Simulation summary

* Rb2MgMnF6 in Fm-3m, Au substituting for Mg, 1 in 4: DFT-r2SCAN substitution energy 8.72 eV
* Y2PdAu3Ga4 in No. 21, gallium-site lead (site 2 of 3), 1 in every 12 substituted: SCAN+rVV10 (remark: doubtful: it includes the strain energy of another functional's geometry) substitution energy 1.44 eV
* Cs4In2S5 in No. 2, cesium-site rubidium (3-fold site), 1 in every 16 substituted: MACE-MPA-0 (machine-learned potential) substitution energy 0.09 eV
* BaPd3Ga2 in P6/mmm, Zn substituting for Pd, 1 in 18: DFT-r2SCAN substitution energy 1.49 eV
* Ba4Sb3 in No. 220, barium-site cesium, 1 in every 16 substituted: DFT-r2SCAN substitution energy 2.22 eV
* LaCuS2 in No. 14, sulfur-site iodine (3-fold site), 1 in every 16 substituted: DFT-r2SCAN substitution energy 1.95 eV
* wolframite indium niobate, niobium-site iridium, 1 in every 4 substituted: DFT-r2SCAN substitution energy 8.34 eV
* L21 TiCo2Al, cobalt-site vanadium, 1 in every 16 substituted: DFT-r2SCAN (remark: doubtful) substitution energy 0.98 eV
* gamma-gallium selenide in No. 160, gallium-site bismuth (site 1 of 2), 1 in every 14 substituted: HSE06+D3(BJ) substitution energy 2.32 eV
* rhombohedral potassium niobate, potassium-site radium, 1 in every 7 substituted: GAM (remark: doubtful: it includes the strain energy of another functional's geometry) substitution energy -0.03 eV
* L10 CoPt in P4/mmm, As substituting for Pt, 1 in 16: DFT-PBEsol substitution energy 0.41 eV
* geikielite (magnesium titanate), magnesium-site tantalum, 1 in every 14 substituted: DFT-PBEsol substitution energy 2.75 eV